First-principles data

1. indium gallium oxide (amorphous, 1 In per 5 Ga), 13 non-hydroxyl O atoms (those within 4 Å of the defect) at interstitial H (charge -1; as a hydroxyl; nearest metals Ga at 2.2 Å, Ga at 2.3 Å, Ga at 2.3 Å, Ga at 2.6 Å and Ga at 2.7 Å): r2SCAN (remark: not checked against measurements; a learned potential made the glass; metals trap two of the electrons, and in HSE06 such forms are almost never as stable as charge +1; includes a lasting rearrangement of the glass; without the cell's charged background, about 0.2 eV higher per unit of positive charge) mean O 1s binding energy shift in the initial-state approximation, relative to the same atoms without the defect -0.03 eV
2. amorphous SiO2 slab bearing 4.1 OH per square nanometer of surface, band of the antisymmetric Si-O stretch of O bonded to C and Si (mixed with the skeletal bend at Si bonded to C and three O; O-C stretch of CH3 bonded to O; one mode per cell) at the reacting site after the step O-H* + Si(nPr)(OMe)3 → O-Si(nPr)(OMe)2* + MeOH, 1.5 nm² cell: PBEsol (remark: one small patch, and a learned potential made the glass; another conformer than in r2SCAN+rVV10; the product may have lower forms) average length of the bonds undergoing the stretching vibration 1.652 Å
3. indium zinc oxide (amorphous, 1 In per 2 Zn), O atom (bonded to 1 In and 3 Zn; 2.65 Å from the defect) at an O vacancy holding one H (charge +1; as H on metal; the missing O was bonded to 1 In and 3 Zn; nearest metals Zn at 1.7 Å, Zn at 2.0 Å, Zn at 2.3 Å, In at 2.8 Å and In at 3.1 Å): HSE06 on r2SCAN geometries (remark: such values missed their lab check; a learned potential made the glass; includes a lasting rearrangement of the glass) NQCC C_Q for ¹⁷O 3.57 MHz
4. non-crystalline In–Ga–Zn oxide with [In]:[Ga]:[Zn] = 1:3:6, Zn atom (bonded to 4 O; to 5 O without the defect; 3.22 Å from the defect) at interstitial H (charge -1; as a hydroxyl; nearest metals Zn at 2.6 Å, Zn at 2.6 Å, Zn at 2.6 Å, Ga at 2.7 Å and Zn at 2.7 Å): r2SCAN (remark: not checked against measurements; a learned potential made the glass; metals trap two of the electrons, and in HSE06 such forms are almost never as stable as charge +1; includes a lasting rearrangement of the glass; without the cell's charged background, about 0.2 eV higher per unit of positive charge; with the core hole its sign may differ) initial-state chemical shift of the Zn 1s binding energy from its mean in the defect-free film 0.06 eV, initial-state zinc 1s core-electron binding energy minus that of the same atom without the defect 0.54 eV
5. uncoated rutile-phase TiO2(110), ordered monolayer of the amine C4H11N (R-NH2 → RNH2*, R = butyl), 3.49 molecules per nm², 2 per cell: rev-vdW-DF2 (remark: not checked against measurements; sensitive to the slab's thickness) ΔE_rxn per molecule (vs uncoated surface + gas, negative if favourable) -1.48 eV, energy change per unit area on reaction of the gas with the uncoated surface (negative if energy is released) -5.1 eV/nm²
6. gas-phase dissociation P(NH2)(OtBu)2 → P(OtBu)2 + NH2: ωB97M-V//ωB97X-D3(BJ) (remark: not checked against measurements) energy required to break the bond at T = 0 K 3.64 eV
7. tetragonal (P42/nmc) ZrO2 with uncompensated O vacancies on 3.12% of the O sites, clamped to the polar phase's (001) plane at -2% biaxial strain, in its own lowest orientation, Zr32O62 cell: HSE06 on r2SCAN+rVV10 geometries (remark: the same calculation in r2SCAN+rVV10 missed its lab check) energy relative to the polar o-phase (Pca2_1) film 10.4 meV per formula unit
8. amorphous In-Ga-Zn oxide (In:Ga:Zn = 4:1:1), Ga atom (bonded to 4 O; 3.31 Å from the defect) at interstitial H (charge +1; as a hydroxyl; nearest metals In at 2.7 Å, Zn at 2.7 Å, Zn at 2.8 Å, In at 2.8 Å and In at 2.9 Å): r2SCAN (remark: not checked against measurements; a learned potential made the glass; without the cell's charged background, about 0.2 eV higher per unit of positive charge; with the core hole its sign may differ) initial-state chemical shift of the Ga 1s binding energy from its mean in the defect-free film -0.28 eV, initial-state gallium 1s core-electron binding energy minus that of the same atom without the defect 0.07 eV